First-principles data

When the scission by HF(aq) with H3PO4(aq) of the Si–N bond in the Si(NH2)3-NH2 cluster model of SiN_x (3 further explicit waters, etchant at 1 mol/L, its parts already together, an alternative to the lowest path found, associative path) is calculated with LC-ωPBE-D3(BJ)/SMD//B3LYP-D4 (remark: this method missed its lab check; rough, as a constrained structure stands in for a saddle; ωB97M-V's Si-N barriers are far below those from measured etch rates), the activation free energy at 25 °C (largest rise from the reactants or any earlier minimum) is 46.6 kJ mol⁻¹.
We ran DFT (r2SCAN) on interstitial H paired with Cl substituting for Se (H_i–Cl_Se) in 2H-WSe2 (2H polytype, at the measured lattice, charge 0, Cs symmetry, local vibrational mode: the 3rd highest of 3, a bend or wag of H across its bonds to W and Cl) and found that its proportion of the vibrational mode's kinetic energy localised on the hydrogen of the defect is 0.96, its kinetic energy distribution (KED) fraction for one tungsten atom 1.61 Å from the defect's hydrogen is 0.03 and its angle between the c axis and the displacement of the defect H atom is 88 °.
We ran r2SCAN+rVV10 on NiCp2 adsorbed on α-quartz SiO2(0001) with 9.7 geminal silanols per nm² (coverage 0.70 per nm², intact) and found that its ΔE_def of the adsorbate is 0.01 eV.
When a substitutional Pd impurity (Pd_Ge) in diamond-cubic Ge in Fd-3m (net spin 1 μB at charge -1 and 0 μB at charge -2) is calculated with hybrid DFT (HSE06) (remark: the spin is unsure), the mass-weighted structural difference ΔQ = (Σ m_i ΔR_i²)^½ between charge states -1 and -2 is 3.98 amu^½ Å and the maximum ionic displacement between the -1 and -2 charge states is 0.22 Å.
We ran LC-ωPBE-D3(BJ)/SMD//B3LYP-D4 on OH⁻-induced Si–O scission of Si(OH)3-OSi(NH2)3 (SiON cluster model) in water (3 further explicit waters, etchant at 1 mol/L, associative path) (remark: this method missed its lab check) and found that its activation free energy at 25 °C (largest rise from the reactants or any earlier minimum) is 59.2 kJ mol⁻¹ and its log10 of the per-bond transition state theory rate in s⁻¹ at 25 °C in 1 M etchant is 2.4.
We ran TASK on O interstitial defect in the vicinity of the monoclinic HfO2(001)/a-SiO2 interface (0.1 Å into the monoclinic HfO2 from interface 1, bonded to 1 O at charge +2, bonded to 2 Si at charge -2) (remark: one site in one model; includes a wider rearrangement of the stack; not converged with the cell's size; its depth differs with its charge; the same calculation in HSE06 missed its lab check) and found that its E(-1/-2) − E_v, m-HfO2 is 1.92 eV.
We ran DFT (r2SCAN) on cubic InAs in F-43m (in compression along [100], other stresses relaxed) and found that its lateral strain normal to both the load axis and [010] at 24% axial compression is 10.1 %, its lateral strain normal to both the load axis and [010] at 26% axial compression is 11.0 %, its lateral strain normal to both the load axis and [010] at 28% axial compression is 11.9 % and its lateral strain normal to both the load axis and [010] at 30% axial compression is 12.8 %.
When one impact of a neutral 25 eV Ne atom on clean Mo(110) surface (incident along the normal, on a line that passes 0.87 Å from Mo at the top and 0.84 Å from Mo 2.1 Å below the top, slab at 0 K) is calculated with r2SCAN molecular dynamics (remark: one trajectory, not a mean), the largest depth attained by Ne along the inward normal from the uppermost host atom (negative above it) is -0.83 Å, the closest-approach distance r_min of the projectile to any molybdenum atom is 1.41 Å and the maximum recoil energy of any Mo target atom is 6.89 eV.
We ran hybrid DFT (HSE06) on N_O-F complex near the a-SiO2/a-InGaZnO4 interface (6.5 Å into the amorphous InGaZnO4 from interface 1) (remark: one site in one model; its depth differs with its charge; not checked against measurements) and found that its E_bind (> 0 if bound) relative to interstitial F 5.1 Å into amorphous InGaZnO4, E_F at CBM (a-InGaZnO4) is 0.41 eV.
When an O vacancy (charge +1; spin moment 1 μB; 5.6 Å into the amorphous ZrO2 from the interface; nearest its centre are O at 2.2 Å, Zr at 2.5 Å and O at 2.6 Å) in a stack of amorphous ZrO2 on amorphous Al2O3 is calculated with PBEsol on HSE06 geometries (remark: atoms' shifts narrowly missed their lab check; one small model of the interface; includes a wider rearrangement of the stack), the initial-state O 1s BE shift due to the defect for the atom with the higher of 2 distinct values 3.3 Å from its center is 0.24 eV, the defect-induced O 1s BE shift without final-state effects (one atom 3.5 Å from the defect center, lower signed value of the 2 site types there) is -0.02 eV, the initial-state O 1s BE shift due to the defect for the atom with the higher of 2 distinct values 3.5 Å from its center is 0.10 eV, the defect-induced initial-state Zr 3d core-level shift for one atom 3.6 Å from the defect center is 0.10 eV and the defect-induced initial-state O 1s core-level shift for one atom 3.6 Å from the defect center is 0.06 eV.
When the etch step SF6(g) → F (on 2 Au) + SF5 (on 2 Au), where the SF5 is held only through its F, with no bond from its S to the surface (SF6 breaking its S-F bond) on clean Au(111) surface (1.16 nm² cell) is calculated with RPBE//r2SCAN+rVV10 (remark: not checked against measurements; a higher saddle may lie on the way; the saddle covers only a later part of the step; the saddle covers only part of the step; the saddle may be that of another motion), the reverse activation energy is 0.08 eV.
When an O atom (bonded to 2 Ga and 1 Zn; 3.87 Å from the defect) at interstitial H (charge +1; as a hydroxyl; nearest metals Zn at 2.4 Å, Ga at 2.4 Å, Ga at 2.5 Å, Zn at 2.6 Å and Ga at 2.7 Å) in amorphous Ga-Zn oxide (Ga:Zn = 2:1) is calculated with HSE06 on r2SCAN geometries (remark: such values missed their lab check; a learned potential made the glass), the ¹⁷O NMR quadrupolar coupling parameter C_Q is 4.82 MHz.
We ran DFT (r2SCAN) on an extra H atom in amorphous Ti47N33O20 (mean over cells, without zero-point energy) (remark: not checked against measurements; for H in metallic glasses such barriers are mostly above the measured ones; a learned potential made the glass) and found that its per-atom activation energy of the permeation coefficient with H2 gas as the reference state is 1.20 eV and its activation energy for diffusion is 1.75 eV.
When a substitutional Te impurity paired with a substitutional Bi impurity (Te_Si–Bi_Si) in diamond cubic Si in Fd-3m (charge 0, spin 1/2, about C3v symmetry, nucleus: Si with 3 Si at 2.33 to 2.34 Å and 1 Te at 2.58 Å, with the most spin, mean of 3 alike) is calculated with PBEsol on HSE06 geometries (remark: probably depends on the cell's size; the isotropic part lacks core polarization), the isotropic part of the ²⁹Si hyperfine tensor is -7.10 MHz and the axial component b of the ²⁹Si hyperfine tensor (A∥ = a + 2b) is -7.54 MHz.
We ran LAK on r2SCAN geometries on an In atom (bonded to 6 O; 3.72 Å from the defect) at interstitial H (charge -1; as a hydroxyl; nearest metals Zn at 2.5 Å, Zn at 2.6 Å, Zn at 2.6 Å, Ga at 2.7 Å and In at 2.7 Å) in amorphous InGaZnO_x (In/Ga/Zn molar ratio 2/1/3) (remark: such values missed their lab check, which had only other elements; a learned potential made the glass; it may ionize in a larger cell; metals trap two of the electrons, and in HSE06 such forms are almost never as stable as charge +1) and found that its ¹¹⁵In quadrupole coupling C_Q (eQV_zz/h) is -207 MHz.
When the recoil ejection of W from the surface of half-monolayer O on W(110), (2×1) structure with O in threefold-coordinated hollow sites (kick along the outward normal to the W atom, which has 10 W-W and 1 W-O bonds to the surface and lies 1.20 Å below the highest atom, 1.13 nm² cell at 0 K, one trajectory after a recoil of 11.22 eV) is calculated with r2SCAN molecular dynamics, the normal kinetic energy of the W atom at 162.68 fs is 1.18 eV, the normal kinetic energy of the W atom at 210.68 fs is 0.78 eV and the normal kinetic energy of the W atom at 270.68 fs is 0.59 eV.
We ran hybrid DFT (HSE06) on an O vacancy with added S near the interface of amorphous Al2O3 on amorphous SiO2 (0.6 Å into the amorphous Al2O3 from interface 1) (remark: one site in one model; its depth differs with its charge; this method missed its lab check) and found that its Fermi-contact term A_iso for S-33, atom of highest spin density, q = +3 is 17.8 MHz.
We ran r2SCAN on r2SCAN+rVV10 geometries on a surface O atom (bonded to H and Ti, and to Zr of the adsorbate; 0.3 Å above the adsorbate-free surface's top heavy atom) beside the adsorbed product of the step O-H* + ZrCl4 → O-ZrCl3* + HCl on hydroxylated anatase TiO2(001) at a terminal OH coverage of 4.7 nm⁻² (coverage 0.78 per nm²) (remark: the real surface's full reconstruction is left out; the product may have lower forms) and found that its ground-state partial charge on O from Bader analysis is -1.24 e and its QTAIM charge of O in the presence of the core hole, including the hole's charge is -0.84 e.
We ran hybrid DFT (HSE06) on Ca substituting for Ga paired with Al substituting for Ga (Ca_Ga–Al_Ga) in β-Ga2O3 (charge +1, spin 1, on the Ga site with 6 O at a mean 2.00 Å and the Ga site with 6 O at a mean 2.00 Å, about C1 symmetry, nucleus: Ca with 6 O at 2.12 to 2.31 Å, part of the defect, 2.31 Å from the atom with the most spin) (remark: the isotropic part lacks core polarization) and found that its smallest-magnitude principal value of the ⁴³Ca hyperfine tensor is 2.16 MHz, its principal ⁴³Ca hyperfine coupling of middle magnitude is 2.74 MHz and its ⁴³Ca hyperfine tensor eigenvalue of largest absolute value is 2.92 MHz.
When an In atom (bonded to 5 O; 3.04 Å from the defect) at interstitial H (charge +1; as a hydroxyl; nearest metals In at 2.6 Å, In at 2.6 Å, Ga at 2.6 Å, Ga at 2.7 Å and In at 3.0 Å) in amorphous In-Ga-Zn oxide (In:Ga:Zn = 3:2:1) is calculated with DFT (r2SCAN) (remark: not checked against measurements; a learned potential made the glass; without the cell's charged background, about 0.2 eV higher per unit of positive charge; with the core hole its sign may differ), the initial-state contribution to the In 1s binding energy shift from the average over In atoms in the defect-free film is 0.28 eV and the In 1s binding energy shift in the initial-state approximation, relative to the same atom without the defect is 0.23 eV.
When e + SbH2(NiPr2) → NiPr2 + SbH2+ + 2e (dissociative ionization, gas phase) is calculated with CCSD(T)//ωB97X-D3(BJ) (remark: not checked against measurements), the thermochemical threshold at 0 K is 10.59 eV.
We ran hybrid DFT (HSE06) on F on O's site next to N on O's site in rutile GeO2 in P42/mnm (charge +1, spin 1/2, about C2v symmetry, nucleus: N with 3 Ge at 1.89 to 1.97 Å, part of the defect and with the most spin) and found that its l = 1 component of the spin population in the atom's PAW sphere is 0.591 electrons.
When cubic RuAl in Pm-3m (in tension along [210], other stresses relaxed) is calculated with DFT (PBEsol), the true tensile stress σ at ε = 15% is 26.9 GPa.
We ran HSE06 on r2SCAN geometries on a Zn atom (bonded to 4 O; 3.71 Å from the defect) at an O vacancy holding one H (charge -1; as H on metal; the missing O was bonded to 2 Ga and 1 Zn; nearest metals Ga at 1.4 Å, Ga at 1.6 Å, Zn at 1.7 Å, Zn at 3.2 Å and Zn at 3.3 Å) in amorphous gallium zinc oxide with an atomic Ga:Zn ratio of 1:5 (remark: such values missed their lab check; a learned potential made the glass; it may ionize in a larger cell; metals trap two of the electrons, and in HSE06 such forms are almost never as stable as charge +1) and found that its ⁶⁷Zn quadrupolar coupling constant C_Q is -25.1 MHz.